* gaseous Ru(N2), name: (dinitrogen)ruthenium: ωB97X-D3(BJ) harmonic vibrational wavenumber (mode 1 of 4, in increasing order) 316 cm⁻¹, harmonic vibrational wavenumber (mode 2 of 4, in increasing order) 318 cm⁻¹, harmonic vibrational wavenumber (mode 3 of 4, in increasing order) 463 cm⁻¹, harmonic vibrational wavenumber (mode 4 of 4, in increasing order) 2292 cm⁻¹
* gaseous BClI⁻, singlet, anion of: chloroiodoboron: ωB97X-D3(BJ) harmonic vibrational wavenumber (mode 1 of 3, in increasing order) 148 cm⁻¹, harmonic vibrational wavenumber (mode 2 of 3, in increasing order) 336 cm⁻¹, harmonic vibrational wavenumber (mode 3 of 3, in increasing order) 600 cm⁻¹
* AlN(10-10) with NH2 and H coadsorbed one per site on all first-layer Al and N atoms respectively, band of the umbrella of CH3 bonded to N (3 modes per cell) at the reacting site after the step N-H* + Hf(NEtMe)4 → N-Hf(NEtMe)3* + HNEtMe, slab model with a cell area of 0.9 nm²: rev-vdW-DF2 (remark: the product may have lower forms) ω_harm (intensity-weighted mean) 1392 cm⁻¹
* molybdenite (MoS2) [P6_3/mmc, hexagonal], defect pair of a tungsten substitutional on molybdenum and an oxygen substitutional on sulfur, 2H polytype, at the measured lattice, charge 0, Cs symmetry, local vibrational mode: the 2nd highest of 3: r2SCAN (remark: may lie within the host's longitudinal optical band) harmonic vibrational frequency 496 cm⁻¹
* amorphous SiO2 with 4.1 OH per nm², band of the N-C stretch of CH3 bonded to N (mixed with the C-C stretch of CH3 bonded to C; 2 modes per cell) at the reacting site after the step O-H* + O-Hf(NEtMe)3* → (O)2Hf(NEtMe)2* + HNEtMe (earlier: Hf(NEtMe)4 binds at O-H and loses NEtMe as HNEtMe), 1.5 nm² cell: PBEsol (remark: such values missed their lab check in r2SCAN+rVV10; one small patch, and a learned potential made the glass; the product may have lower forms) ω_harm (intensity-weighted mean) 979 cm⁻¹
* β-Si3N4(0001) with no adsorbed species, band of the C-C stretch of CH3 bonded to C (mixed with the rock of CH3 bonded to C; the lower in wavenumber of 2 such; one mode per cell) at the reacting site after the step Hf(NEtMe)4 → Hf(NEtMe)3* + NEtMe*, slab model with a cell area of 1.5 nm²: PBEsol (remark: such values missed their lab check in r2SCAN+rVV10; the product may have lower forms) harmonic frequency 898 cm⁻¹
* clean Si(111)-2×2 with adatoms, band of the antisymmetric deformation of SnH3 bonded to Si (2 modes per cell) at the reacting site after the step SnH4(g) → SnH3* + H* (at an adatom and the nearest rest atom (bare Si and bare Si)), 1.5 nm² cell: rev-vdW-DF2 (remark: the product may have lower forms) ω_harm (intensity-weighted mean) 682 cm⁻¹
* gaseous CoFCl⁻, triplet, anion of: chlorofluorocobalt: ωB97X-D3(BJ) harmonic vibrational wavenumber (mode 1 of 4, in increasing order) 130 cm⁻¹, harmonic vibrational wavenumber (mode 2 of 4, in increasing order) 132 cm⁻¹, harmonic vibrational wavenumber (mode 3 of 4, in increasing order) 326 cm⁻¹, harmonic vibrational wavenumber (mode 4 of 4, in increasing order) 548 cm⁻¹
* wurtzite GaN [P63mc], B on Ga's site next to interstitial H, charge +1, Cs symmetry, local vibrational mode: the 11th highest of 13, in a phonon gap: r2SCAN (remark: its lab check passed, but had no case like this) harmonic vibrational frequency 430 cm⁻¹, harmonic vibrational frequency with the defect's ¹¹B replaced by ¹⁰B 434 cm⁻¹
* H-terminated Ge(100)-(2×1) (one H per dimer atom), band of the antisymmetric Hf-N stretch of N bonded to two C and Hf (mixed with the rock of CH3 bonded to N; one mode per cell) at the reacting site after the step Ge-H* + Hf(NEtMe)4 → Ge-Hf(NEtMe)3* + HNEtMe, slab model with a cell area of 1.3 nm²: rev-vdW-DF2 (remark: the product may have lower forms) harmonic frequency 503 cm⁻¹
* hydroxylated m-HfO2(-111) with 2.3 terminal and 2.3 bridging OH groups per nm², band of the O-H stretch of OH bonded to Hf (one mode per cell) at the reacting site before the step O-H* + SiMe3(NMe2) → O-SiMe3* + HNMe2, slab model with a cell area of 1.3 nm²: r2SCAN+rVV10 (remark: such values missed their lab check in r2SCAN+rVV10) harmonic frequency 3809 cm⁻¹, anharmonic vibrational frequency in the Morse approximation 3623 cm⁻¹, harmonic wavenumber with deuterium substituted for hydrogen 2772 cm⁻¹
* zinc-blende Si0.5Ge0.5 [F-43m, cubic], interstitial hydrogen, an ordered alloy, charge +1, C3v symmetry, local vibrational mode: the highest of 3, an asymmetric Si-H-Ge stretch: HSE06 at r2SCAN's lattice (remark: rough, as the stretch pulls hard on its neighbours) vibrational wavenumber in the harmonic approximation using a cell with 64 sites and a single k point 2053 cm⁻¹
* gaseous GeClBr⁺, doublet, cation of: bromochlorogermylene: ωB97X-D3(BJ) harmonic vibrational wavenumber (mode 1 of 3, in increasing order) 116 cm⁻¹, harmonic vibrational wavenumber (mode 2 of 3, in increasing order) 328 cm⁻¹, harmonic vibrational wavenumber (mode 3 of 3, in increasing order) 489 cm⁻¹
* corundum (Al2O3), defect pair of the oxygen self-interstitial and interstitial hydrogen, charge +1, C1 symmetry, local vibrational mode: the 2nd highest of 4, a bend or wag of H across its bond to O: r2SCAN harmonic vibrational frequency 1576 cm⁻¹, vibrational wavenumber in the harmonic approximation using a cell with 80 sites and a single k point 1585 cm⁻¹, harmonic vibrational frequency of the deuterated defect (H → D) 1130 cm⁻¹
* anatase TiO2 [I41/amd], N on O's site next to interstitial H, charge 0, Cs symmetry, local vibrational mode: the 2nd highest of 2, a bend or wag of H across its bond to N: RPBE at r2SCAN's lattice (remark: may lie within the host's longitudinal optical band) harmonic vibrational frequency 898 cm⁻¹
* gaseous RuHCl2, name: dichlorohydridoruthenium: ωB97X-D3(BJ) harmonic vibrational wavenumber (mode 1 of 6, in increasing order) 90 cm⁻¹, harmonic vibrational wavenumber (mode 2 of 6, in increasing order) 96 cm⁻¹, harmonic vibrational wavenumber (mode 3 of 6, in increasing order) 382 cm⁻¹, harmonic vibrational wavenumber (mode 4 of 6, in increasing order) 435 cm⁻¹, harmonic vibrational wavenumber (mode 5 of 6, in increasing order) 588 cm⁻¹, harmonic vibrational wavenumber (mode 6 of 6, in increasing order) 2236 cm⁻¹
* gaseous YOCl, name: chlorooxoyttrium: ωB97X-D3(BJ) harmonic vibrational wavenumber (mode 1 of 3, in increasing order) 127 cm⁻¹, harmonic vibrational wavenumber (mode 2 of 3, in increasing order) 348 cm⁻¹, harmonic vibrational wavenumber (mode 3 of 3, in increasing order) 882 cm⁻¹